Calculated properties

LaNiIn [P-62m], r2SCAN structure by HSE06 + Boltzmann transport with a constant relaxation time (remark: the same calculation in r2SCAN missed its lab check on Hall coefficients for a constant mean free path; so anisotropic that a polycrystal's value can lie far from the mean) => ordinary weak-field Hall coefficient at 295 K (negative if electron-like) (field along a) 3.68 ×10⁻¹⁰ m³/C, ordinary weak-field Hall coefficient at 295 K (negative if electron-like) (field along c) 13.0 ×10⁻¹⁰ m³/C, ordinary weak-field Hall coefficient at 295 K (negative if electron-like) (averaged over directions) 6.79 ×10⁻¹⁰ m³/C